DFT results

bare tungsten(110), reaction [C2H6N]* + HfCpCl3 → Cl* + [C2H6N]Hf(C5H5)Cl2 (HfCpCl3 = trichloro(cyclopentadienyl)hafnium) at a full inhibitor layer of bis(dimethylamino)dimethylsilane (bound by SiMe2(NMe2)2 → SiC4H12N* + C2H6N*; 1.3 per nm²), surface cell area 1.48 nm²
functional: optB88-vdW//r2SCAN+rVV10
remark: not checked against measurements; a higher saddle may lie on the way; from a constrained structure, not a true saddle; the top may be a constrained point on the way into the layer
transition-state energy (relative to the separated reactants): 1.32 eV

TiN(100) (clean surface), reaction [C2H5O]* + Mo(NtBu)2(NMe2)2 → NMe2* + [C2H5O]Mo(NtBu)2(NMe2) (Mo(NtBu)2(NMe2)2 = bis(tert-butylimido)bis(dimethylamido)molybdenum) at a full inhibitor layer of ethanol (bound by EtOH → C2H5O* + ½ H2; 6.7 per nm²), less one molecule per cell,, surface cell area 1.78 nm²
functional: rev-vdW-DF2//r2SCAN+rVV10
remark: not checked against measurements; from a constrained structure, not a true saddle
transition-state energy (relative to the separated reactants): 2.39 eV
activation barrier (from the adsorbed state): 2.95 eV

amorphous SiO2 surface bearing 4.1 OH groups per nm², reaction Ru(acac)2(CO)2 → Ru(acac)2(CO)* + CO (Ru(acac)2(CO)2 = bis(acetylacetonato)dicarbonylruthenium) at a full inhibitor layer of acetic acid (bound by AcOH + OH* → C2H3O2* + H2O; 3.4 per nm²), surface cell area 1.45 nm²
functional: HSE06-D3(BJ)//r2SCAN+rVV10
remark: not checked against measurements; an unconfirmed saddle; one patch of a glass that a learned potential made; the slab has a lower form
transition-state energy (relative to the separated reactants): 1.00 eV
shift of the transition-state energy by the inhibitor (inhibited less uninhibited surface, each at its best site): 0.47 eV

amorphous Al2O3 surface bearing 7.2 OH groups per nm², reaction O-H* + SiH3Cl → O-SiH2Cl* + H2, surface cell area 1.11 nm²
functional: HSE06-D3(BJ)//r2SCAN+rVV10
remark: r2SCAN+rVV10 missed its lab check on barriers; a higher saddle may lie on the way; one patch of a glass that a learned potential made; other bonds change too; the slab has a lower form
transition-state energy (relative to the separated reactants): 0.07 eV

bare Mo(110), reaction Ru(tmm)(CO)3 → C7H5O3Ru* + H* (by C-H scission; Ru(tmm)(CO)3 = tricarbonyl(trimethylenemethane)ruthenium) at a full inhibitor layer of butanal (bound by butanal → C4H7O* + ½ H2; 5.9 per nm²), 1.54 nm² cell
functional: rev-vdW-DF2//r2SCAN+rVV10
remark: not checked against measurements; a higher saddle may lie on the way; an unconfirmed saddle; the inhibitors move aside, over an unknown barrier
transition-state energy (relative to the separated reactants): 3.18 eV
activation barrier (from the adsorbed state): 3.56 eV
shift of the transition-state energy by the inhibitor (inhibited less uninhibited surface, each at its best site): 7.79 eV

amorphous HfO2 surface bearing 6.7 OH groups per nm², reaction O-H* + HfI4 → O-HfI3* + HI at a full inhibitor layer of acetylacetone (enol) (bound by Hacac + OH* → C5H7O2* + H2O; 3.3 per nm²), surface cell area 1.19 nm²
functional: rev-vdW-DF2//r2SCAN+rVV10
remark: not checked against measurements; a surface atom is drawn up, over an unknown barrier; an unconfirmed saddle; one patch of a glass that a learned potential made
transition-state energy (relative to the separated reactants): 0.72 eV
activation barrier (from the adsorbed state): 1.21 eV
shift of the transition-state energy by the inhibitor (inhibited less uninhibited surface, each at its best site): 2.45 eV

a-Si3N4 slab terminated by NH2 (4.3 nm⁻²) and NH (4.3 nm⁻²), reaction [C5HF6O2]* + Ru(EtCp)2 → EtCp* + [C5HF6O2]Ru(EtCp) (Ru(EtCp)2 = bis(ethylcyclopentadienyl)ruthenium) at a full inhibitor layer of hexafluoroacetylacetone (enol) (bound by Hhfac + NH2* → C5HO2F6* + NH3; 1.7 per nm²), surface cell area 1.16 nm²
functional: r2SCAN+rVV10
remark: not checked against measurements; from a constrained structure, not a true saddle; its edge-sharing tetrahedra may be unusually reactive; one patch of a glass that a learned potential made; the slab has a lower form
transition-state energy (relative to the separated reactants): 4.49 eV
activation barrier (from the adsorbed state): 5.21 eV

bare copper(111), reaction [I]* + Hf(NMe2)4 → NMe2* + [I]Hf(NMe2)3 (Hf(NMe2)4 = tetrakis(dimethylamido)hafnium) at a full inhibitor layer of iodoethane (bound by EtI → C2H5* + I*; 2.7 per nm²), surface cell area 1.48 nm²
functional: r2SCAN+rVV10
remark: not checked against measurements; from a constrained structure, not a true saddle
transition-state energy (relative to the separated reactants): 0.73 eV
activation barrier (from the adsorbed state): 1.48 eV

Si32P4O74 model of phosphosilicate glass with one phosphorus atom per eight silicon atoms, reaction Si-O + H2 → Si-H + H-O of one molecule with one Si-O bond, lowest-lying among such bonds considered
functional: PBE0-D3(BJ) on r2SCAN+rVV10 geometries
remark: barely checked against measurements; the glass is a bond-switching model; probably about 0.2 eV too low, to judge by coupled cluster on molecules
transition-state energy (relative to the free gas and the empty glass): 1.98 eV

a-WO3 with 4.1 OH/nm² (W native oxide model), reaction O-H* + Ru(EtCp)2 → O-Ru(EtCp)* + EtCpH (Ru(EtCp)2 = bis(ethylcyclopentadienyl)ruthenium) at a full inhibitor layer of butylphosphonic acid (bound by BuPO3H2 + OH* → PC4H10O3* + H2O; 1.4 per nm²), surface cell area 1.46 nm²
functional: HSE06-D3(BJ)//r2SCAN+rVV10
remark: not checked against measurements; from a constrained structure, not a true saddle; one patch of a glass that a learned potential made
transition-state energy (relative to the separated reactants): 0.31 eV
shift of the transition-state energy by the inhibitor (inhibited less uninhibited surface, each at its best site): 0.45 eV

amorphous Si2N2O (1.7 NH2/nm², 3.4 OH/nm², 3.4 NH/nm²), reaction N-H* + BCl3 → N-BCl2* + HCl, surface cell area 1.18 nm²
functional: HSE06-D3(BJ)//r2SCAN+rVV10
remark: r2SCAN+rVV10 missed its lab check on barriers; its edge-sharing tetrahedra may be unusually reactive; one patch of a glass that a learned potential made; the slab has a lower form
transition-state energy (relative to the separated reactants): -0.92 eV

hydroxylated monoclinic ZrO2(-111), with 4.5 bridging OH per nm², reaction O-H* + MoCp2H2 → O-MoH(C5H5)2* + H2 (MoCp2H2 = bis(cyclopentadienyl)dihydridomolybdenum), 1.33 nm² cell
functional: HSE06-D3(BJ)//r2SCAN+rVV10
remark: r2SCAN+rVV10 missed its lab check on barriers
transition-state energy (relative to the separated reactants): 0.89 eV